According to HSE, an antimony substitutional on tellurium (5-fold site) in a sheet of SnGeTe₂ (1 out of 18) has a calculated largest Eg near the Fermi energy of 0.954 eV and a calculated energy of the lowest unoccupied state relative to the highest occupied state of 0.000 eV.

At the DFT-LDA level, a (101̄0)-oriented H-phase Ti₂AlN surface (10.3 Å thick) (remark: doubtful: it includes the strain energy of another functional's geometry) shows an E_surf of 3.0 J/m2.

At the N12 level, a sulfur substitutional on selenium in tetragonal NiCo₂Se₄ [I4₁/amd] (1 out of 16) shows an electronic density of states near the Fermi level (within about 0.4 eV) of 0.545 states/eV per atom.

At the SevenNet-0 (machine-learned potential) level, orthorhombic Co₄Ni [Immm] shows a formation enthalpy of 0.0 eV/atom.

According to r²SCAN, tetragonal TaRu₂Ge [I4/mmm] has a formation enthalpy of -0.4 eV/atom.

At the r2SCAN+SOC level, a neutral Pd vacancy in BaSrPdAl [R3m] (28-atom cell, from the pure elements) (remark: doubtful: it includes the strain energy of another functional's geometry) shows a formation energy of 2.2 eV.

According to GGA-PBEsol, tetragonal MnFe₂Ge [I4/mmm] has a volume per atom of 11 A^3/atom.

According to GGA-PBEsol, a (100)-oriented tetragonal Ag₂CuSnSe₄ surface [I4̄2m] (5.7 Å thick) has a work function of 5.1 eV.

According to HSE, a (112̄0)-oriented rhombohedral Fr₂HCl surface [R3̄m] (14.2 Å thick) has a calculated Eg (direct) of 3.305 eV.

According to HISS, a (001)-oriented monoclinic AuSn₄Sb surface [C2/c] (8.8 Å thick) (remark: doubtful: it includes the strain energy of another functional's geometry) has an E_surf of 0.4 J/m2.

At the HISS+SOC level, a (101̄0)-oriented trigonal TaMoAs₂ surface [P3̄m1] (5.7 Å thick) shows a calculated band gap of 0.0 eV.

At the HSE12 level, trigonal NbGe₂ [P3₂12] shows an electronic density of states near the Fermi level (within about 0.4 eV) of 0.271 states/eV per atom.

At the GGA-PBEsol level, a (001) surface slab of VPt₃ (film thickness ca. 9 Å, {0001} surface in the underlying hexagonal setting) shows a calculated band gap of 0.0 eV.

According to HISS, a (010)-oriented monoclinic Cd₅S₂Se₂Te surface [Cm] (6.4 Å thick) has a calculated Eg (direct) of 2.792 eV.

According to optB88-vdW, a (010)-oriented monoclinic CsHgFCl₂ surface [P2₁/m] (11.2 Å thick) has an ionization potential of 6.4 eV.

At the r²SCAN level, Cd substituting for Cu in Ba2AuCuAs2 [P-6m2] (1 in 4) shows an a of 4.494 angstrom, a c of 9.291 angstrom, a mean dopant-site bond length (CN = 3) of 2.725 angstrom and a volume change per atom of 2.232 %.